Computed values

formula & case & functional & remark & result \\
\hline
amorphous HfO2 with 6.7 OH sites per square nanometer on which Ru(dmbd)(CO)3 has released CO to leave adsorbed Ru(dmbd)(CO)2 & reaction Ru(dmbd)(CO)2* + H2 → RuH(CO)2(dmbd·H)*, cell footprint 1.19 nm², gas pressure set to 10 Pa & transition-state theory on ωB97M-V//r²SCAN+rVV10 & not checked against measurements; one patch of a glass that a learned potential made; the precursor's own reaction is doubtful & log10 of the rate constant of the reaction from the adsorbed state in s⁻¹ (250 °C) -6.9 \\
TiN(111), with a full layer of O in the places of the next N, and H on one O in three, carrying the product of O-H* + CoCp(CO)2 → O-Co(CO)2* + CpH & reaction Co(CO)2* + H2 → Co(CO)(H2)* + CO, 0.93 nm² supercell & optB88-vdW//r²SCAN+rVV10 & not checked against measurements; includes a rearrangement of the surface; the precursor's own reaction is doubtful & activation barrier (from the adsorbed state) 1.08 eV \\
bare W(110) & reaction [C5H7O2]* + Ru(tmm)(CO)3 → [C5H7O2]Ru(tmm)(CO)2* + CO (Ru(tmm)(CO)3 = tricarbonyl(trimethylenemethane)ruthenium) at a full inhibitor layer of acetylacetone (enol) (bound by Hacac → C5H7O2* + ½ H2; 2.7 per nm²), 1.48 nm² cell, gas at 10 Pa & transition-state theory on rev-vdW-DF2//r²SCAN+rVV10 & not checked against measurements; a higher saddle may lie on the way; from a constrained structure, not a true saddle; the product can fall back, so it assumes a further step that takes 1 s; the top may be a constrained point on the way into the layer; with estimated vibrations & log10 of the net rate per site in s⁻¹, ignoring competing reactions (150 °C) -29.7; log10 of the net rate per site in s⁻¹, ignoring competing reactions (250 °C) -24.7; log10 of the net rate per site in s⁻¹, ignoring competing reactions (350 °C) -21.2 \\